When FrYSe2 (R-3m) is calculated with r²SCAN with spin–orbit coupling, the depth of the split-off band below the valence-band maximum is 0.46 eV, the VB spin splitting is 0.00 meV, the spin-splitting parameter α of the valence band is 0.00 eV Å, the energy separation of the spin-split conduction bands is 0.00 meV and the conduction-band spin-splitting coefficient α is 0.00 eV Å.

When HoCo₅P₃ (Pnma) is calculated with r2SCAN, the density of states at the Fermi level is 0.22 per eV per atom.

When TaNiTe₂ (Pmna) is calculated with r²SCAN+rVV10, the unscreened Drude plasma frequency ħω_p is 2.01 eV, the minimum unscreened plasma energy over polarizations is 1.13 eV, the solar absorptance α_s (opaque) is 58 %, the luminous transmittance of a 10 nm thick film is 32 % and the interband ε_2 averaged over 800–2500 nm is 11.

We ran r2SCAN on Sc₆NiZn₅ (Cmmm) and found that its 44 component of the elastic stiffness tensor in Voigt notation is 68.0 GPa, its 55 component of the elastic stiffness tensor in Voigt notation is 69.7 GPa and its 66 component of the elastic stiffness tensor in Voigt notation is 28.1 GPa.